ZrTiN2 [C2], -3% biaxial strain in the (010) plane by PET-MAD-S 1.6 (machine-learned potential) -> energy relative to the unstrained cell 29.06 meV/atom, mean in-plane stress, positive in tension -15.01 GPa
Mg2HfBiO6 [R3], biaxially strained by -2.4% in the (0001) plane by PET-MAD-S 1.6 (machine-learned potential) -> energy relative to the unstrained cell 13.91 meV/atom, mean in-plane stress, positive in tension -7.859 GPa
B20 FeSi, -4.5% biaxial strain parallel to (110), zero out-of-plane strain by PET-MAD-S 1.6 (machine-learned potential) -> energy relative to the unstrained cell 80.73 meV/atom, mean in-plane stress, positive in tension -29.71 GPa
AuBiTe [C2/c], +2.4% biaxial strain in the (001) plane, other dimensions held by PET-MAD-S 1.6+D3(BJ) (machine-learned potential) (remark: doubtful: it relaxed to a cell whose proportions differ from the given one's by over 8%) -> energy relative to the unstrained cell 7.361 meV/atom, mean in-plane stress, positive in tension 1.623 GPa
Ti<sub>3</sub>AlN [Pm-3m], uniaxially strained by +1.2% along [001] by MACE-MPA-0 (machine-learned potential) -> energy relative to the unstrained cell 1.205 meV/atom, uniaxial stress, positive in tension 2.276 GPa
Mg<sub>6</sub>SeS<sub>2</sub>Te<sub>3</sub> [P31m], -0.5% biaxial strain parallel to (0001) by MACE-MPA-0+D3(BJ) (machine-learned potential) -> energy relative to the unstrained cell 0.333 meV/atom, mean in-plane stress, positive in tension -0.378 GPa
Ti<sub>5</sub>Rh [C2/m], +3.38% shear, axes [001] and [010] by PET-MAD-S 1.6 (machine-learned potential) -> energy relative to the unstrained cell 3.860 meV/atom, shear stress 2.313 GPa
TaVAl<sub>6</sub> [Cmmm], +1% biaxial strain parallel to (010) by PET-OMat-S (machine-learned potential) -> energy relative to the unstrained cell 2.875 meV/atom, mean in-plane stress, positive in tension 2.902 GPa